DFT results

Si5C2Ge3 [No. 119]; vdW-DF-cx; electronic density of states near the Fermi level (within about 0.2 eV): 0.084 states/eV per atom
CuZrSi2 [No. 129], (100) slab, t_film = 7.4 Å; RPBE; electronic density of states near the Fermi level (within about 0.2 eV): 0.543 states/eV per atom
Al2CaSi2 [No. 164]; DFT (PBE); electronic density of states near the Fermi level (within about 0.2 eV): 0.136 states/eV per atom
Ni2AgSn [Fm-3m]; DFT (PBEsol); electronic density of states near the Fermi level (within about 0.2 eV): 0.545 states/eV per atom; mean magnitude of the group velocity on the Fermi surface: 6.369 10⁵ m/s
FeB-type NiY, (010) slab, t_film = 8.1 Å; DFT (PBEsol); electronic density of states near the Fermi level (within about 0.2 eV): 0.755 states/eV per atom
B27 titanium monosilicide, (010) slab, t_film = 3.6 Å; DFT (PBE); electronic density of states near the Fermi level (within about 0.2 eV): 0.846 states/eV per atom
Nb2AsP [No. 44], (010) slab, t_film = 6.9 Å; DFT (PBE); electronic density of states near the Fermi level (within about 0.2 eV): 0.601 states/eV per atom
NiPtGe2 [No. 31]; DFT (PBEsol); electronic density of states near the Fermi level (within about 0.2 eV): 0.318 states/eV per atom
Al2CuNi [No. 8]; DFT (PBE); electronic density of states near the Fermi level (within about 0.2 eV): 0.240 states/eV per atom; mean magnitude of the group velocity on the Fermi surface: 8.149 10⁵ m/s
D024 Pd3Hf [No. 194], (0001) slab, t_film = 11.6 Å; DFT (PBE) (remark: doubtful); electronic density of states near the Fermi level (within about 0.2 eV): 0.222 states/eV per atom
omega-Zr [P6/mmm], (0001) surface, 14.7 Å film; r2SCAN meta-GGA; electronic density of states near the Fermi level (within about 0.2 eV): 0.952 states/eV per atom
NiFeB2 [No. 31], (010) slab, t_film = 15.3 Å; DFT-LDA; electronic density of states near the Fermi level (within about 0.2 eV): 0.590 states/eV per atom
IrHfSi2 [No. 31], (010) slab, t_film = 11.5 Å; DFT (PBE); electronic density of states near the Fermi level (within about 0.2 eV): 0.402 states/eV per atom
In4AgNi [No. 97], (100) slab, t_film = 6.8 Å; DFT (PBE); electronic density of states near the Fermi level (within about 0.2 eV): 0.557 states/eV per atom
PtSnTe4 [No. 12], (100) slab, t_film = 10.9 Å; DFT (PBEsol); electronic density of states near the Fermi level (within about 0.2 eV): 0.347 states/eV per atom
Mg2AgZn [Fm-3m], (110) surface, 9.4 Å film; DFT (PBE); electronic density of states near the Fermi level (within about 0.2 eV): 0.371 states/eV per atom
elemental silver (Ag), thin film exposing the (0001) face, thickness ≈ 10 Å, Au substituted for the outermost Ag; r2SCAN meta-GGA (remark: doubtful); electronic density of states near the Fermi level (within about 0.2 eV): 0.265 states/eV per atom
indium (In) [No. 139], (101) slab, t_film = 8.3 Å; DFT (PBEsol); electronic density of states near the Fermi level (within about 0.2 eV): 0.510 states/eV per atom
Bi2In2Ni3 [No. 12], (001) slab, t_film = 15.4 Å; DFT-LDA; electronic density of states near the Fermi level (within about 0.2 eV): 0.503 states/eV per atom
PdPtSi2 [No. 31]; DFT (PBE); electronic density of states near the Fermi level (within about 0.2 eV): 0.245 states/eV per atom
epsilon-tantalum mononitride [No. 189], (10-10) slab, t_film = 15.1 Å; DFT (PBE); electronic density of states near the Fermi level (within about 0.2 eV): 0.367 states/eV per atom
NiPdSi2 [No. 31]; DFT (PBEsol); electronic density of states near the Fermi level (within about 0.2 eV): 0.291 states/eV per atom
lautite (CuAsS) [No. 62], (001) slab, t_film = 5.5 Å; DFT (PBEsol); electronic density of states near the Fermi level (within about 0.2 eV): 0.316 states/eV per atom
rock salt hafnium monocarbide, (110) slab, t_film = 9.7 Å; DFT-LDA; electronic density of states near the Fermi level (within about 0.2 eV): 0.318 states/eV per atom